The (001) surface of AgIn4 (space group I4/m) (7.3 Å film) was studied in HISS (remark: doubtful: the cell's symmetry or starting geometry may have kept it from a lower structure), where its work function equals 4.25 eV.

Within HSE06, the (100) AlAu8Pd2 surface (space group C2/m, monoclinic) (20.7 Å thick film) is found to have a work function of 4.82 eV.